PBEsol gives CsCuSe (space group Cmcm, no. 63) a Debye temperature from elastic wave velocities of 122.4 K. PET-OMAD-S (machine-learned potential) predicts that AlTaO4 (space group F-43m, no. 216) has a lowest optical-branch frequency at the BZ center (negative for an imaginary mode) of 38.44 cm^-1. SevenNet-0 (machine-learned potential) gives Nb4VRu (space group P4/mmm) an incompressibility of 190 GPa. r2SCAN gives Sc3InO6 (space group R-3, no. 148) a calculated lowest direct band-gap energy E_dir of 4.827 eV.